Simulation summary

crystal & system & theory & remark & result \\
\hline
amorphous In-Ga mixed oxide with a molar In-to-Ga ratio of 1:2 & O atom (neighbours Ga at 1.88 Å (which has 4 O), Ga at 1.94 Å (4 O), In at 2.23 Å (6 O), In at 2.31 Å (6 O)), pristine structure from quench run 3, 1 eV line broadening, absolute energy scale set by the measured peak of ZnO & r²SCAN with half a core hole & such values missed their lab check; a learned potential made the glass & E_onset (O K-edge, σ = 0.25 Mb) 533.03 eV; centroid energy of the O K-edge absorption spectrum between 528 and 548 eV 538.88 eV; O K-edge XANES peak energy (peak 1 of 2) 534.6 eV; O K-edge XAS peak position (peak 2 of 2) 537.4 eV \\
amorphous Ga-Zn mixed oxide with a molar Ga-to-Zn ratio of 2:1 & O atom (neighbours Ga at 1.88 Å (which has 4 O), Zn at 2.01 Å (4 O), Zn at 2.03 Å (4 O), Zn at 2.03 Å (4 O)), pristine structure from quench run 4, 1 eV line broadening, absolute energy scale set by the measured peak of ZnO & r²SCAN with half a core hole & such values missed their lab check; a learned potential made the glass & E_onset (O K-edge, σ = 0.25 Mb) 533.01 eV; centroid energy of the O K-edge absorption spectrum between 528 and 548 eV 538.75 eV; O K-edge XANES peak energy (peak 1 of 3) 535.7 eV; O K-edge XAS peak position (peak 2 of 3) 538.5 eV; photon energy at the 3rd of 3 O K-edge absorption maxima 543.9 eV \\
low-density amorphous InGaZnO₄ (5.24 g/cm³) & O atom (of a hydroxyl; neighbours Zn at 1.96 Å (which has 4 O), In at 2.13 Å (5 O); H at 0.966 Å; 0.97 Å from the defect) at interstitial H (charge +1; as a hydroxyl; nearest metals Zn at 2.5 Å, In at 2.7 Å, Ga at 3.2 Å, Ga at 3.4 Å and Zn at 3.5 Å), 1 eV broadening, energies calibrated against the measured ZnO peak & r²SCAN with half a core hole & such values missed their lab check; a learned potential made the glass & E_onset (O K-edge, σ = 0.25 Mb) 533.56 eV; centroid energy of the O K-edge absorption spectrum between 528 and 548 eV 540.09 eV; O K-edge XANES peak energy (peak 1 of 4) 536.5 eV; O K-edge XAS peak position (peak 2 of 4) 539.4 eV; photon energy at the 3rd of 4 O K-edge absorption maxima 542.5 eV; energy position of peak 4 of 4 in the O K-edge X-ray absorption near-edge structure 545.4 eV \\
non-crystalline In–Ga–Zn oxide with [In]:[Ga]:[Zn] = 1:3:6 & O atom (of a hydroxyl; neighbours Zn at 1.99 Å (which has 4 O), Zn at 2.01 Å (4 O), Zn at 2.04 Å (4 O); H at 0.971 Å; 0.97 Å from the defect) at interstitial H (charge +1; as a hydroxyl; nearest metals Zn at 2.5 Å, Zn at 2.5 Å, Zn at 2.6 Å, Ga at 3.1 Å and In at 3.6 Å), 1 eV broadening, energies calibrated against the measured ZnO peak & LAK with a full core hole on r²SCAN geometries & such values missed their lab check; a learned potential made the glass; includes a lasting rearrangement of the glass & E_onset (O K-edge, σ = 0.25 Mb) 533.83 eV; centroid energy of the O K-edge absorption spectrum between 528 and 548 eV 539.49 eV; O K-edge XANES peak energy (peak 1 of 3) 535.6 eV; O K-edge XAS peak position (peak 2 of 3) 538.1 eV; photon energy at the 3rd of 3 O K-edge absorption maxima 546.8 eV \\
amorphous In-Ga mixed oxide with a molar In-to-Ga ratio of 3:1 & O atom (of a hydroxyl; neighbours In at 2.24 Å (which has 6 O), In at 2.40 Å (6 O), In at 2.47 Å (6 O); H at 0.977 Å; 0.98 Å from the defect) at interstitial H (charge +1; as a hydroxyl; nearest metals In at 2.4 Å, In at 2.6 Å, In at 2.6 Å, In at 2.8 Å and In at 2.9 Å), 1 eV broadening, energies calibrated against the measured ZnO peak & r²SCAN with half a core hole & such values missed their lab check; a learned potential made the glass & E_onset (O K-edge, σ = 0.25 Mb) 532.76 eV; centroid energy of the O K-edge absorption spectrum between 528 and 548 eV 539.52 eV; O K-edge XANES peak energy (peak 1 of 3) 534.0 eV; O K-edge XAS peak position (peak 2 of 3) 538.3 eV; photon energy at the 3rd of 3 O K-edge absorption maxima 540.1 eV \\
non-crystalline In–Ga–Zn oxide with [In]:[Ga]:[Zn] = 2:3:1 & O atom (neighbours Ga at 1.89 Å (which has 4 O), Zn at 2.11 Å (5 O), In at 2.19 Å (6 O), In at 2.43 Å (5 O)), pristine structure from quench run 5, 1 eV line broadening, absolute energy scale set by the measured peak of ZnO & r²SCAN with half a core hole & such values missed their lab check; a learned potential made the glass & E_onset (O K-edge, σ = 0.25 Mb) 531.32 eV; centroid energy of the O K-edge absorption spectrum between 528 and 548 eV 538.62 eV; O K-edge XANES peak energy (peak 1 of 3) 534.5 eV; O K-edge XAS peak position (peak 2 of 3) 537.6 eV; photon energy at the 3rd of 3 O K-edge absorption maxima 540.0 eV \\
amorphous In-Ga mixed oxide with a molar In-to-Ga ratio of 1:1 & O atom (neighbours Ga at 1.98 Å (which has 5 O), In at 2.03 Å (4 O), In at 2.16 Å (5 O); 2.78 Å from the defect) at an O vacancy (charge +2; the missing O was bonded to 1 In and 2 Ga; nearest metals In at 2.4 Å, Ga at 2.9 Å, In at 3.3 Å, Ga at 3.4 Å and Ga at 3.5 Å), 1 eV broadening, energies calibrated against the measured ZnO peak & r²SCAN with a full core hole & such values missed their lab check; a learned potential made the glass; includes a lasting rearrangement of the glass & E_onset (O K-edge, σ = 0.25 Mb) 530.46 eV; centroid energy of the O K-edge absorption spectrum between 528 and 548 eV 538.41 eV; O K-edge XANES peak energy (peak 1 of 2) 534.8 eV; O K-edge XAS peak position (peak 2 of 2) 541.5 eV \\
amorphous In-Zn oxide (In:Zn = 2:1) & O atom (neighbours Zn at 2.04 Å (which has 4 O), In at 2.14 Å (6 O), In at 2.15 Å (5 O), In at 2.17 Å (5 O)), defect-free, quenched sample 5, 1 eV broadening, energy scale calibrated to ZnO's measured peak & r²SCAN with a full core hole & such values missed their lab check; a learned potential made the glass & E_onset (O K-edge, σ = 0.25 Mb) 531.71 eV; centroid energy of the O K-edge absorption spectrum between 528 and 548 eV 538.64 eV; O K-edge XANES peak energy (peak 1 of 3) 533.4 eV; O K-edge XAS peak position (peak 2 of 3) 537.3 eV; photon energy at the 3rd of 3 O K-edge absorption maxima 539.1 eV \\
amorphous Ga-Zn mixed oxide with a molar Ga-to-Zn ratio of 1:2 & O atom (neighbours Ga at 1.85 Å (which has 4 O), Zn at 1.97 Å (4 O), Zn at 2.02 Å (4 O), Zn at 2.12 Å (5 O)), pristine structure from quench run 6, 1 eV line broadening, absolute energy scale set by the measured peak of ZnO & r²SCAN with a full core hole & such values missed their lab check; a learned potential made the glass & E_onset (O K-edge, σ = 0.25 Mb) 532.09 eV; centroid energy of the O K-edge absorption spectrum between 528 and 548 eV 538.82 eV; O K-edge XANES peak energy (peak 1 of 3) 535.2 eV; O K-edge XAS peak position (peak 2 of 3) 538.6 eV; photon energy at the 3rd of 3 O K-edge absorption maxima 541.0 eV \\
amorphous Ga-Zn mixed oxide with a molar Ga-to-Zn ratio of 5:1 & O atom (neighbours Ga at 1.85 Å (which has 4 O), Ga at 1.92 Å (5 O), Zn at 2.02 Å (4 O)), pristine structure from quench run 8, 1 eV line broadening, absolute energy scale set by the measured peak of ZnO & LAK with a full core hole on r²SCAN geometries & such values missed their lab check; a learned potential made the glass & E_onset (O K-edge, σ = 0.25 Mb) 532.59 eV; centroid energy of the O K-edge absorption spectrum between 528 and 548 eV 538.57 eV; O K-edge XANES peak energy (peak 1 of 2) 534.3 eV; O K-edge XAS peak position (peak 2 of 2) 538.8 eV \\
non-crystalline In–Ga–Zn oxide with [In]:[Ga]:[Zn] = 3:1:1 & O atom (neighbours Ga at 1.90 Å (which has 4 O), In at 2.09 Å (5 O), In at 2.22 Å (6 O), In at 2.43 Å (6 O); 2.0 Å from the defect) at an O vacancy (charge +2; the missing O was bonded to 2 In and 1 Ga; nearest metals Ga at 1.7 Å, In at 2.1 Å, In at 2.3 Å, In at 3.2 Å and Ga at 3.3 Å), 1 eV broadening, energies calibrated against the measured ZnO peak & LAK with a full core hole on r²SCAN geometries & such values missed their lab check; a learned potential made the glass & E_onset (O K-edge, σ = 0.25 Mb) 532.01 eV; centroid energy of the O K-edge absorption spectrum between 528 and 548 eV 538.25 eV; O K-edge XANES peak energy (peak 1 of 2) 534.3 eV; O K-edge XAS peak position (peak 2 of 2) 538.9 eV \\
amorphous In-Ga-Zn oxide (In:Ga:Zn = 2:2:1) & O atom (neighbours Ga at 1.79 Å (which has 4 O), In at 2.16 Å (5 O), In at 2.21 Å (5 O)), defect-free, quenched sample 5, 1 eV broadening, energy scale calibrated to ZnO's measured peak & r²SCAN with a full core hole & such values missed their lab check; a learned potential made the glass & E_onset (O K-edge, σ = 0.25 Mb) 531.71 eV; centroid energy of the O K-edge absorption spectrum between 528 and 548 eV 538.36 eV; O K-edge XANES peak energy (peak 1 of 3) 533.3 eV; O K-edge XAS peak position (peak 2 of 3) 536.0 eV; photon energy at the 3rd of 3 O K-edge absorption maxima 539.1 eV \\
amorphous Ga-Zn oxide (Ga:Zn = 1:5) & O atom (neighbours Ga at 1.83 Å (which has 4 O), Zn at 2.04 Å (4 O), Zn at 2.08 Å (4 O), Zn at 2.23 Å (5 O); 3.88 Å from the defect) at an O vacancy (charge +2; the missing O was bonded to 4 Zn; nearest metals Zn at 1.6 Å, Zn at 1.9 Å, Zn at 2.2 Å, Zn at 2.5 Å and Zn at 3.1 Å), 1 eV broadening, energy scale calibrated to ZnO's measured peak & LAK with a full core hole on r²SCAN geometries & such values missed their lab check; a learned potential made the glass; includes a lasting rearrangement of the glass & E_onset (O K-edge, σ = 0.25 Mb) 531.94 eV; centroid energy of the O K-edge absorption spectrum between 528 and 548 eV 538.46 eV; O K-edge XANES peak energy (peak 1 of 3) 534.0 eV; O K-edge XAS peak position (peak 2 of 3) 538.8 eV; photon energy at the 3rd of 3 O K-edge absorption maxima 541.7 eV \\
non-crystalline In–Ga–Zn oxide with [In]:[Ga]:[Zn] = 2:1:1 & O atom (neighbours In at 2.03 Å (which has 5 O), In at 2.10 Å (6 O), In at 2.12 Å (6 O)), pristine structure from quench run 6, 1 eV line broadening, absolute energy scale set by the measured peak of ZnO & LAK with a full core hole on r²SCAN geometries & such values missed their lab check; a learned potential made the glass & E_onset (O K-edge, σ = 0.25 Mb) 531.39 eV; centroid energy of the O K-edge absorption spectrum between 528 and 548 eV 538.42 eV; O K-edge XANES peak energy (peak 1 of 3) 533.6 eV; O K-edge XAS peak position (peak 2 of 3) 538.7 eV; photon energy at the 3rd of 3 O K-edge absorption maxima 545.1 eV \\
amorphous In-Ga mixed oxide with a molar In-to-Ga ratio of 2:1 & O atom (neighbours Ga at 1.86 Å (which has 4 O), In at 2.06 Å (6 O), In at 2.09 Å (6 O)), pristine structure from quench run 7, 1 eV line broadening, absolute energy scale set by the measured peak of ZnO & r²SCAN with a full core hole & such values missed their lab check; a learned potential made the glass & E_onset (O K-edge, σ = 0.25 Mb) 531.80 eV; centroid energy of the O K-edge absorption spectrum between 528 and 548 eV 538.77 eV; O K-edge XANES peak energy (peak 1 of 2) 533.1 eV; O K-edge XAS peak position (peak 2 of 2) 537.9 eV \\
amorphous Ga-Zn mixed oxide with a molar Ga-to-Zn ratio of 1:1 & O atom (neighbours Ga at 1.93 Å (which has 4 O), Ga at 1.94 Å (4 O), Ga at 1.97 Å (4 O), Zn at 2.20 Å (4 O); 1.89 Å from the defect) at an O vacancy (charge +2; the missing O was bonded to 2 Ga and 1 Zn; nearest metals Ga at 1.7 Å, Ga at 2.0 Å, Zn at 2.3 Å, Ga at 2.6 Å and Ga at 2.7 Å), 1 eV broadening, energies calibrated against the measured ZnO peak & r²SCAN with half a core hole & such values missed their lab check; a learned potential made the glass & E_onset (O K-edge, σ = 0.25 Mb) 533.20 eV; centroid energy of the O K-edge absorption spectrum between 528 and 548 eV 539.08 eV; O K-edge XANES peak energy (peak 1 of 3) 536.3 eV; O K-edge XAS peak position (peak 2 of 3) 538.1 eV; photon energy at the 3rd of 3 O K-edge absorption maxima 542.3 eV \\